{"compound": "NaSnF2Br", "space_group": "P21/m", "system": "(010) surface, 6.1 Å film", "method": "hybrid DFT (HSE06)", "ionization potential [eV]": 6.12}
{"compound": "Al2B7CMo2", "space_group": "No. 42", "system": "two solute atoms near each other", "method": "SG4", "remark": "doubtful: it includes the strain energy of another functional's geometry", "pair interaction energy (negative = attractive) [eV]": 0.566}
{"compound": "Cd4ZnSe5 (cadmium zinc selenide)", "space_group": "No. 160", "method": "Stillinger-Weber (force field)", "wavenumber of the lowest-lying optical phonon at the Brillouin zone centre (negative if imaginary) [cm⁻¹]": 37.88}
{"compound": "GeSe", "space_group": "No. 44", "system": "(0 1 0)-oriented surface, 15.8 Å thin film", "method": "hybrid DFT (HSE06)", "average nearest-neighbour interatomic distance [Å]": 2.538, "vertical distance between the film's topmost and bottommost nuclei [Å]": 14.02, "shortest interatomic contact [Å]": 2.502}
{"compound": "Zr3AlC2 MAX phase", "space_group": "P63/mmc", "method": "HISS", "density of states within about 0.4 eV of the Fermi energy [states/eV per atom]": 0.209}
{"compound": "Cu5SnAs", "space_group": "P4/mmm", "system": "P substituting for As, 1 in 4", "method": "DFT (r2SCAN)", "ΔE_sub [eV]": -0.44}
{"compound": "BaRh3B2 (barium rhodium boride)", "space_group": "No. 191", "system": "Au atom occupying a Rh lattice site, 1 out of 18", "method": "DFT (r2SCAN)", "density of states within about 0.4 eV of the Fermi energy [states/eV per atom]": 0.339}
{"compound": "intermetallic La5Ag4", "space_group": "No. 12", "system": "(0 1 0)-oriented surface, 8.0 Å thin film", "method": "DFT-PBEsol", "E_vac − EF [eV]": 2.99}